## NiAgY₂O₅ (P2₁/c)
r2SCAN+U results
crystal density: 5.57 g/cm^3
signed distance to the hull of all other phases (positive above): 69 meV per atom

## Ag₆VBa (C2/m)
r²SCAN results
formation energy per atom: -0.07 eV atom⁻¹

## TiTa2AgZnSn2Ge (P4)
r²SCAN results
remark: the magnetic order is undecided
net spin moment: 0.01 μB per atom

## (210) Zn₂CuRu surface (Fm-3m)
r²SCAN results
vacuum work function: 4.42 eV

## PaRbS₃ (Pm-3m)
HSEsol results
net spin moment: 0.00 μB per atom

## CuMgOF2 (P1)
r²SCAN results
volume per atom: 11.2 Å^3/atom

## ReTi₂O₆ (P4₂/mnm)
r²SCAN results
net spin moment: 0.00 μB per atom

## GeB₂Se₅ (C2/c)
r2SCAN+rVV10 results
crystal density: 4.02 g/cm^3
signed distance to the hull of all other phases (positive above): 101 meV per atom
cohesive energy per atom: 3.91 eV atom⁻¹

## MnWO4(SeO3) (R-3m)
r2SCAN+U+rVV10 results
computed minimum direct band gap: 1.59 eV

## SiB₂O₅ (Ama2)
r²SCAN results
volume per atom: 14.7 Å^3/atom

## KAu (potassium auride) (Fm-3m), (100) surface plane
r²SCAN results
surface energy γ: 0.14 J m⁻²

## SrBr₂ (strontium bromide) (P4₂/mnm)
the relaxation of a second structure type (r2SCAN) results
DFT band gap in the fluorite structure: 4.84 eV

## InCuO₃ (R3c)
r2SCAN+U results
computed E_gap: 0.99 eV

## In₅CuSr (P4/mmm)
r²SCAN results
volume per atom: 24.9 Å^3/atom

## Be₂Cu₃O₅ (P4₂/mmc)
r2SCAN+U results
largest atomic magnetic moment: 0.65 Bohr magnetons
saturation magnetic polarisation Js: 0.00 T
energy gain of the FM state over the most stable alternative spin configuration: -16 meV per magnetic atom

## ScNi5 (P6/mmm), (10-11) surface
r²SCAN results
surface energy γ: 2.22 J m⁻²

## Tc₂LaKO₆ (R32)
r²SCAN results
crystal density: 6.33 g/cm^3
cohesive energy per atom: 5.73 eV atom⁻¹

## Pt3CTe (P-1)
r2SCAN+rVV10 results
crystal density: 13.62 g/cm^3
signed distance to the hull of all other phases (positive above): 82 meV per atom
cohesive energy per atom: 5.78 eV atom⁻¹
electronic DOS g(EF): 0.73 per eV per atom

## Al2MoTe4 (P422)
r2SCAN+rVV10 results
net spin moment: 0.00 μB per atom

## CuPd₂Ni (I4/mmm)
r²SCAN results
crystal density: 10.62 g/cm^3
signed distance to the hull of all other phases (positive above): 32 meV per atom
cohesive energy per atom: 4.22 eV atom⁻¹
electronic DOS g(EF): 0.59 per eV per atom

## zinc-blende aluminum antimonide
HSE06 results
computed E_gap: 1.78 eV
observed: band gap = 1.6 eV (zincblende, 0 K)

## Mn₂Ti₃C (R32)
r²SCAN results
volume per atom: 13.8 Å^3/atom

## NiMgGe₃As₄ (P1)
r2SCAN+rVV10 results
crystal density: 5.57 g/cm^3
signed distance to the hull of all other phases (positive above): 141 meV per atom
cohesive energy per atom: 3.58 eV atom⁻¹
electronic DOS g(EF): 0.17 per eV per atom

## SrSO₄ (strontium sulfate) (Pbcn)
r²SCAN results
computed minimum direct band gap: 6.76 eV

## PdNi₂Fe₂As₄ (P2₁/m)
r2SCAN+rVV10 results
largest atomic magnetic moment: 2.88 Bohr magnetons
saturation magnetic polarisation Js: 0.00 T
magnitude of the spin polarization at the Fermi level: 0.00 %
energy gain of the FM state over the most stable alternative spin configuration: -16 meV per magnetic atom

## ZnMn₂C (R-3m)
PBEsol+DMFT at 600 K with a fixed double counting results
DMFT magnetic-ion character of the band-edge states (lesser of the two edge values, 0 if there is no gap or a broad band defines it): 0.00 %

## BaSrGe4 (P-3m1), (01-11) surface
r²SCAN results
vacuum work function: 3.38 eV

## Ti₂Tl₂O₇ (Fd-3m)
HSE06 results
computed E_gap: 0.68 eV

## PO₂F (phosphenic fluoride) (P2₁2₁2₁)
the RPA on formation and cohesion (on r2SCAN's orbitals) results
RPA atomization energy per atom: 4.51 eV atom⁻¹
ACFDT-RPA formation energy: -2.26 eV atom⁻¹

## LiFeAlH6 (P31c)
r²SCAN results
mean reaction energy for full H₂ release: 0.50 eV per molecule
maximum mass loss as H₂: 6.31 %

## FeKSe₂ (C2/c)
r²SCAN results
largest atomic magnetic moment: 3.51 Bohr magnetons
saturation magnetic polarisation Js: 0.00 T
energy gain of the FM state over the most stable alternative spin configuration: -370 meV per magnetic atom

## MgAgLaSe₃ (Pc)
r2SCAN+rVV10 results
crystal density: 5.62 g/cm^3
signed distance to the hull of all other phases (positive above): 40 meV per atom
cohesive energy per atom: 4.36 eV atom⁻¹
electronic DOS g(EF): 0.05 per eV per atom